Computed values

compound & space group & case & method & remark & result \\
\hline
Zn4BiTeSBr & I-4m2 & - & rVV10 & - & density of states within about 0.2 eV of the Fermi level 0.389 states/eV per atom \\
SrZrSO$_6$ & P312, no. 149 & [11$\bar{2}$0]–[0001] shear strain: +2.4% & DFT-HSE06 & - & calculated band gap 3.95 eV \\
MgTiCu$_4$ & Cmmm, no. 65 & using the MgTiAu$_4$ cell parameters & DFT-HSE06 & - & calculated band gap 0.00 eV \\
BaGa2H6 & R3m & - & r2SCAN+rVV10 & doubtful & mean electron effective mass 1.23 m_e \\
TaRu4CN4 & P3m1 & on the lattice of TaMo4CN4 & rSCAN & - & calculated band gap 0.00 eV \\
Hg$_4$CdS$_5$ & R3m, no. 160 & - & DFT-PBEsol & - & formation energy -0.29 eV/atom \\
Eu$_2$CdBi$_2$ & Cmc2$_1$, no. 36 & - & DFT-r2SCAN & - & volume 33.5 Å³/atom \\
WTiRuNi & Pmmm & - & DFT-HSE06 & without LO-TO splitting & highest zone-center phonon frequency 302 cm-1 \\